First-principles data

Crystal  Symmetry  Functional  Result
AgCuO2  #166  DFT (r2SCAN)  reaction energy for O2 evolution 0.99 eV per molecule; first-step weight loss due to O2 release 5.2 %
Fe7Ge4  #166  DFT (r2SCAN)  formation enthalpy 0.04 eV/atom
Y4Rh3Pt9  Pm-3n  DFT (r2SCAN)  calculated E_gap 0.00 eV
Ti2Ta2C2Bi  #194  DFT (r2SCAN)  bulk modulus B 172 GPa